Within PET-OMat-S (machine-learned potential), Co2AgGa2 (P-3m1) is found to have a bulk modulus of 114 GPa.
Ca2Sc2O5 (C2/m) was studied in rigid-ion Morse (force field), where its bulk modulus equals 153 GPa.
YO2 (C2/m) was studied in r²SCAN, where its bulk modulus equals 151 GPa.
Within PET-OMAD-S (machine-learned potential), LaAgCdAs2 (P3m1) is found to have a bulk modulus of 68 GPa.
Within MACE-MPA-0 (machine-learned potential), Ti4C2SSe (P-6m2) is found to have a bulk modulus of 169 GPa.
calcium selenogallate (Cccm) was studied in PET-MAD-S 1.6 (machine-learned potential), where its bulk modulus equals 37 GPa.
ZrSn6 (Fm-3m) was studied in MACE-MPA-0 (machine-learned potential), where its bulk modulus equals 63 GPa.
Within GGA-PBEsol, Fr2KYBr6 (Fm-3m) is found to have a bulk modulus of 15 GPa.
Zr2MoRh (P4/mmm) was studied in SevenNet-l3i5 (machine-learned potential), where its bulk modulus equals 156 GPa.
PbGaAlSe4 (P4/nbm) was studied in GGA-PBEsol, where its bulk modulus equals 38 GPa.
Within GGA-PBEsol, Hg3S2Se (Immm) is found to have a bulk modulus of 78 GPa.
Within GGA-PBEsol, InGa2BSb4 (R3m) is found to have a bulk modulus of 55 GPa.
MoNbRuCu (P2/m) was studied in GGA-PBEsol, where its bulk modulus equals 242 GPa.
Within GGA-PBEsol, Pt4Cu3 (R3) is found to have a bulk modulus of 234 GPa.
MgCd2ZnTe4 (P-42m) was studied in PET-OMAD-S (machine-learned potential), where its bulk modulus equals 41 GPa.
Within PET-MAD-S 1.6 (machine-learned potential), Ag5In (R32) is found to have a bulk modulus of 78 GPa.
Within GGA-PBEsol, MoTa2W3 (P-3m1) is found to have a bulk modulus of 279 GPa.
Within r²SCAN, MnCoRuSn (Pmmm) is found to have a bulk modulus of 162 GPa.
Li2CdPbBr6 (R3) was studied in PET-OMat-S (machine-learned potential), where its bulk modulus equals 22 GPa.
Within r²SCAN, argentic oxide (P42/mmc) is found to have a bulk modulus of 119 GPa.
Within MACE-MPA-0 (machine-learned potential), MgGeAsP (I212121) is found to have a bulk modulus of 64 GPa.
InAl4P4As (R3m) was studied in PET-MAD-S 1.6+D3(BJ) (machine-learned potential), where its bulk modulus equals 76 GPa.
ScZr4 (I4/m) was studied in PET-OMAD-S (machine-learned potential), where its bulk modulus equals 74 GPa.
Within PET-OMAD-S (machine-learned potential), Nb4V2Cu3Au (Amm2) is found to have a bulk modulus of 172 GPa.